Cl at the Σ7 (321)[-111] symmetric tilt grain boundary in fcc Ir (substituting for Ir 1.4 Å from the boundary plane, one solute atom per 0.83 nm²) was studied in r²SCAN (remark: this method missed its lab check), where its segregation energy from a substitutional site in bulk Ir (negative if bound) equals -1.46 eV.